{"compound": "gaseous ZnO", "system": "name: zinc monoxide", "method": "binary-encounter-Bethe (BEB) theory on Hartree-Fock orbitals with an ωB97M-V threshold", "remark": "not checked against measurements; its ionization threshold is unsure; spin-contaminated", "maximum total ionisation cross section by electron impact [Å²]": 4.35, "energy of the electron-impact ionisation cross-section maximum [eV]": 90}
{"compound": "Cu (111), bare", "system": "reaction [C4H4N]* + HfCl4 → Cl* + [C4H4N]HfCl3* at a full inhibitor layer of pyrrole (bound by pyrrole → C4H4N* + ½ H2; 4.0 per nm²), lateral cell area: 1.48 nm²", "method": "r2SCAN+rVV10", "remark": "not checked against measurements", "E(adsorbed products) − E(separated reactants) [eV]": -2.36}